Q: What does OFR2 give for Sc4RuCo (I422, no. 97) (remark: doubtful: it includes the strain energy of another functional's geometry)?
A: The enthalpy of formation is -0.33 eV per atom.

Q: What does RPA@r2SCAN give for OsRuN4 (P2/m) (1 + 1 superlattice)?
A: The enthalpy of formation is 0.54 eV per atom.

Q: What does SevenNet-l3i5 (machine-learned potential) give for Rh2CoAl3 (Cmmm, no. 65)?
A: The enthalpy of formation is -0.96 eV per atom.

Task: estimate the GGA-PBEsol result for ordered TiTa0.5Nb0.5 (Pmm2, no. 25) (periodic 1/1 multilayer).
Answer: enthalpy of formation 0.05 eV per atom

Task: estimate the HSE06+D3(BJ) result for CuAuS2F2 (P2/m, no. 10) (periodic 1/1 multilayer).
Answer: enthalpy of formation -0.46 eV per atom

Q: What does PET-OMAD-S (machine-learned potential) give for HfTiZnN (P2/m) (1 + 1 superlattice)?
A: The enthalpy of formation is -1.10 eV per atom.

Q: What does r2SCAN-L give for Hf2Ni3CuGa2 (P3m1, no. 156) (remark: doubtful: it includes the strain energy of another functional's geometry)?
A: The enthalpy of formation is -0.52 eV per atom.

Task: estimate the GGA-PBEsol result for ScAlSb2 (P6_3mc, no. 186).
Answer: enthalpy of formation -0.31 eV per atom

Q: What does r²SCAN give for ordered K0.5Na0.5CuTe (P-3m1, no. 164)?
A: The enthalpy of formation is -0.66 eV per atom.

Task: estimate the OFR2 result for Cs4Cd4P2BiSb (P4mm, no. 99) (periodic 1/1 multilayer) (remark: doubtful: it includes the strain energy of another functional's geometry).
Answer: enthalpy of formation -0.39 eV per atom

Task: estimate the r²SCAN result for WFe3 (Cmcm).
Answer: enthalpy of formation 0.15 eV per atom

Q: What does r²SCAN give for Li2LaYCu4P4 (P-3m1, no. 164) (periodic 1/1 multilayer)?
A: The enthalpy of formation is -0.92 eV per atom.

Q: What does GGA-PBEsol give for ordered In2Te0.25Se0.25S0.5 (Pmm2, no. 25) (periodic 1/1 multilayer)?
A: The enthalpy of formation is -0.26 eV per atom.

Q: What does HSE06 give for V2IrRh (Cmmm) (2 + 2 superlattice)?
A: The enthalpy of formation is -0.66 eV per atom.

Task: estimate the r²SCAN result for La2MnRh2 (Immm, no. 71).
Answer: enthalpy of formation -0.62 eV per atom

Q: What does r2SCAN-L give for RhAuCd4 (P4/mmm, no. 123)?
A: The enthalpy of formation is -0.11 eV per atom.